{"compound": "OH-terminated α-cristobalite SiO2(101) with 4.9 single Si-OH groups per nm²", "system": "band of the Hf-N stretch of N bonded to two C and Hf (mixed with the torsion of CH3 bonded to C; the 3rd highest in wavenumber of 3 such; 2 modes per cell) at the reacting site after the step O-H* + Hf(NEtMe)4 → O-Hf(NEtMe)3* + HNEtMe, cell covering 1.6 square nanometres", "method": "rev-vdW-DF2", "remark": "not checked against measurements; the product may have lower forms; less sure, as it couples to atoms that were held", "out-of-plane IR intensity per cell [km/mol]": 2.8}
{"compound": "H-passivated Si(100)-2×1 surface made up of H–Si–Si–H dimers", "system": "band of the antisymmetric B-Cl stretch of Cl bonded to B (one mode per cell) at the reacting site after the step Si-H* + BCl3 → Si-BCl2* + HCl, cell covering 1.2 square nanometres", "method": "rev-vdW-DF2", "remark": "not checked against measurements; the product may have lower forms", "out-of-plane IR intensity per cell [km/mol]": 20}
{"compound": "β-Si3N4(0001) with 6.0 NH2 and 6.0 NH per nm²", "system": "band of the bend of NH bonded to two Si (the higher in wavenumber of 2 such; one mode per cell) at the reacting site before the step N-H* + SiMe3Cl → N-SiMe2Cl* + CH4, 1.5 nm² cell", "method": "PBEsol", "remark": "not checked against measurements; rough, from few k-points", "in-plane IR intensity per cell (x + y) [km/mol]": 190}